Q: What does r2SCAN, against HSE06's band edges give for Ni in an interstitial position (Niᵢ) in PtGe₆₄ [R3̄m, No. 166]?
A: The donor level below the CBM is 0.20 eV and the min(E_T − E_V, E_C − E_T) for the deepest defect level is 0.15 eV.

Q: What does the study of a defect (r2SCAN, against HSE06's band edges, with one trapped carrier's self-interaction removed) give for interstitial Na in post-perovskite MgGeO3 [Cmcm]?
A: The defect formation energy at mid-gap under the most favorable growth conditions is 4.50 eV and the interstitial formation energy at mid-gap (elemental reference) is 2.51 eV.

Task: estimate the r2SCAN, against HSE06's band edges result for interstitial Se in Gd2S3-type Y2O3 [Pnma].
Answer: donor level below the CBM 2.31 eV, acceptor CTL w.r.t. VBM 2.30 eV and min(E_T − E_V, E_C − E_T) for the deepest defect level 1.98 eV

Task: estimate the PBEsol result for Sc6Co5 [I4/mmm].
Answer: modulus of rigidity 42 GPa and tensile modulus 112 GPa

Q: What does an optimally tuned hybrid with spin-orbit coupling give for AgCd2GaS4 [I-42m]?
A: The calculated energy gap is 2.56 eV.
In the lab, AgCd2GaS4 (orthorhombic, Pmn21) shows an optical gap of 2.15 eV (300 K).

Q: What does r2SCAN give for LiBa4B3N6 [Im-3m]?
A: The ρ_calc is 4.61 g/cm³, the energy above the convex hull of competing phases is 20 meV/atom and the energy of cohesion is 5.25 eV per atom.
When LiBa4B3N6 (Im-3m) is measured, the density is 4.564 g/cm³ (cubic, X-ray density).

Task: estimate the r2SCAN+D4 result for ZrNb₂Te₆ [C2/m, No. 12].
Answer: ρ_calc 6.75 g/cm³, energy above the convex hull of competing phases 58 meV/atom and electronic DOS g(E_F) 0.24 per eV per atom

Q: What does r2SCAN0 give for Sr₃Ga₂O₆ [P1, No. 1]?
A: The magnetization M is 0.00 μ_B/atom.

Task: estimate the r2SCAN+rVV10 result for the (001) surface of BaLaCuTe3 [Pnma].
Answer: γ_surf 0.55 J m⁻²

Task: estimate the r2SCAN result for the (100) surface of chromium monogermanide (CrGe) [P2₁3, No. 198].
Answer: work function φ 4.31 eV

Task: estimate the HSE06 result for orthorhombic dysprosium aluminate (remark: 4f levels left out).
Answer: calculated smallest valence-to-conduction band separation at the same k-point 7.45 eV and calculated band gap with SOC 7.39 eV

Q: What does HSE06 give for Ba₃In₂O₅Cl₂ [I4/mmm, No. 139]?
A: The calculated energy gap is 3.00 eV.